Mg3N2 (trimagnesium dinitride) (space group P-3m1) was studied in HSE06, where its mean electron effective mass equals 0.20 electron masses.

Within LDA, CsNaI2O6 (space group Pm) (remark: doubtful: it includes the strain energy of another functional's geometry) is found to have a formation energy of -1.22 eV per atom.

PbSbNO2 (space group P4/mmm) was studied in CHGNet 0.3.0 (machine-learned potential), where its bulk modulus equals 163 GPa.

Within MACE-MPA-0 (machine-learned potential), Ag4SiGeS6 (space group P1) (under uniaxial strain of +2% in the [100] direction, other dimensions fixed) is found to have an energy relative to the unstrained cell of 1.821 meV/atom and a uniaxial stress, positive in tension of 1.286 GPa.

Within r²SCAN, Ti2Ir2CoCuAl2 (space group P-4m2) (ferromagnetic alignment) is found to have a net magnetic moment of 0.18 μB per atom.

MoMn2AlB4 (space group Pmmm) was studied in r²SCAN, where its bulk modulus equals 220 GPa.

SrPt2Zn3 (space group C2/m) was studied in OFR2 (remark: doubtful: it includes the strain energy of another functional's geometry), where its formation energy equals -0.58 eV per atom.

Within LDA, TaW2BC (space group Pmc21) is found to have a density of states within about 0.2 eV of the Fermi level of 0.486 states/eV per atom.

Within r²SCAN, Ca3V2O7 (space group I4/mmm) is found to have a formation energy of -3.03 eV per atom.

Mg3AlSn4 (space group Pmmm) was studied in r²SCAN, where its density of states within about 0.2 eV of the Fermi level equals 0.396 states/eV per atom.

Within PBEsol, FePt3Zn2 (space group P4/mmm) is found to have a lowest optical phonon at the zone centre (negative if imaginary) of 80.88 cm⁻¹.

Ru9Pt (space group P-6m2) was studied in LAK, where its density of states within about 0.2 eV of the Fermi level equals 0.826 states/eV per atom.

Hf3V2C3N2 (space group I4/mmm) was studied in SevenNet-0 (machine-learned potential), where its shear modulus (Hill average) equals 98.91 GPa, its Young's modulus (Hill average) equals 261.7 GPa, its elastic constant C11 equals 445.3 GPa, its elastic constant C12 equals 257.8 GPa, its elastic constant C13 equals 166.7 GPa and its elastic constant C33 equals 268.9 GPa.

Within PET-OMat-S (machine-learned potential), RhAg3Cu4 (space group Pmm2) is found to have a volume of 14.4 Å³ per atom.

Within HSE06, Ga4Al2N5P (space group Cm) is found to have a calculated smallest direct gap of 1.041 eV.

Pt3AgIn2 (space group P4/mmm) was studied in r²SCAN, where its density equals 14.87 g/cm³, its mean distance to the nearest neighbour equals 2.812 Å, its lattice constant a equals 3.034 Å and its mean distance from the In site to its 12 nearest neighbours equals 2.898 Å.